| Compound | Space group | Theory | Result |
|---|---|---|---|
| Sc₂Mn₂GeSiC | Cm | DFT (r2SCAN) | elastic stiffness C46 4.2 GPa |
| Pd3Au12Zn | P4/mmm | DFT (r2SCAN) | mean atoms-in-molecules (AIM) basin volume for Pd 15.4 Å³; mean atoms-in-molecules (AIM) basin volume for Au 17.6 Å³; mean atoms-in-molecules (AIM) basin volume for Zn 11.4 Å³ |
| HfSn₂ | Cmcm | DFT (r2SCAN) | average Bader charge of Hf 1.29 e; average Bader charge of Sn -0.65 e |
| C13H14N4O5 | P-1 | r2SCAN+rVV10 shifted to the HSE06 gap | calculated E_onset − Eg 0.01 eV; photon energy at which the direct absorption coefficient reaches 10 μm⁻¹ 2.99 eV; direct absorption coefficient at 589 nm 0.00 per μm; ideal solar cell efficiency for a 0.5 μm thick absorber with direct absorption only 5.0 % |
| Y3GaS | P21/m | r2SCAN+rVV10 | maximum sphere-projected spin moment 0.17 Bohr magnetons |
| Ni₇Ga₂Ge₂ | P6̄m2 | DFT (r2SCAN) | volume 12.1 Å3/atom |
| Ti₃Mo₂Zn | Cmmm | DFT (r2SCAN) | (ρλ)_max (worst transport axis) 13.7 ×10⁻¹⁶ Ω m² |
| Ba₃PoSe₂ | P3̄m1 | r2SCAN+rVV10 shifted to the HSE06 gap | RI at 589 nm (polarization ⊥ c) 2.52; refractive index for 589 nm light polarised parallel to the c-axis 2.50 |
| PrTi₂Al₂₀ | Fd3̄m | DFT (r2SCAN) | electric field gradient Vzz at Pr 0.00 ×10²¹ V/m²; electric field gradient Vzz at Ti -2.89 ×10²¹ V/m²; electric field gradient asymmetry η at the titanium nucleus 0.00; magnitude of the Ti quadrupole coupling constant 17.3 MHz; highest Ti NQR frequency 3.70 MHz |
| Ti3MnAl2 | Cmmm | DFT (r2SCAN) | D(EF) 0.47 per eV per atom |
| Cs₂YNpS₄ | P2/m | r2SCAN+rVV10 | E_form -2.05 eV atom⁻¹ |
| Ni₂Te₃ | R3̄c | DFT (r2SCAN) | electric field gradient Vzz at Ni -0.13 ×10²¹ V/m²; electric field gradient asymmetry η at the nickel nucleus 0.00; magnitude of the Ni quadrupole coupling constant 0.513 MHz; highest Ni NQR frequency 0.256 MHz; electric field gradient Vzz at Te -22.4 ×10²¹ V/m²; electric field gradient asymmetry η at the tellurium nucleus 0.08 |
| MgCoGe₂O₆ | P1̄ | hybrid DFT (HSE06) | largest magnitude of the magnetisation integrated over one Co-centred atomic sphere 2.62 Bohr magnetons |
| C₁₂H₁₃NO₈ | P1̄ | r2SCAN+rVV10 | energy above the convex hull 145 meV/atom; cohesive energy 5.00 eV atom⁻¹; ρ_calc 1.61 g cm⁻³ |
| RaEuFe₂O₅ | I4/mmm | r2SCAN+U | shortest Fe–O distance 1.91 Å; shortest Eu–O distance 2.50 Å; shortest Ra–O distance 2.82 Å |
| Y₄Sb₂AsS | P2/m | r2SCAN+rVV10 | shortest Y–As distance 2.89 Å; shortest Y–S distance 2.90 Å; shortest Y–Sb distance 3.03 Å |